Calculated properties

Crystal  Symmetry  System  Theory  Remark  Result
ordered Zn0.5Hg0.5Se0.5Te0.5 (11-20) surface  #160  4.3 Å slab  DFT-r2SCAN  -  mean distance to the nearest neighbour 2.507 Å; distance between the film's outermost nuclei 3.069 Å; shortest distance between two atoms 2.375 Å
BaSrTiNbO6  #47  -  DFT-PBEsol  -  bulk modulus 183 GPa
CdSnTe3 (11-20) surface  #160  4.4 Å slab  DFT-PBE  -  ionization energy 5.04 eV
HfSSe  #156  atomically thin sheet, 1-layer slab  DFT (LDA)  -  theoretical smallest direct gap 1.546 eV
ordered Mg0.125Cd0.125Zn0.75O  #8  -  MACE-MPA-0 (machine-learned potential)  -  volume 12.9 Å³/atom
Hf3S5Se  #146  -  PBE+D3(BJ)  -  bulk modulus 39 GPa
C11b tungsten disilicide  -  vanadium-for-tungsten substitution, 20% V-doped  PW91  -  density of states within about 0.4 eV of the Fermi level 0.230 states/eV per atom
MgO (magnesium oxide)  -  chlorine-for-oxygen substitution, 1 in every 16 substituted  DFT-PBEsol  doubtful  substitution energy 7.30 eV